DFT results

r2SCAN+rVV10 gives tungsten at an interstitial site in orthorhombic Sb2Se3 (space group Pnma, no. 62) (remark: the guest may have taken a host atom's site) a shortest W–Se bond length, q = +2 of 2.41 Å.